First-principles data

Rb$_2$Ba$_3$Cr$_3$Re$_2$O$_{20}$ (space group I$\bar{4}$) was studied in r²SCAN, where its average volume per atom equals 17.1 A^3/atom.
Within r²SCAN, norbergite-type Al$_3$BO$_6$ is found to have an average volume per atom of 8.3 A^3/atom.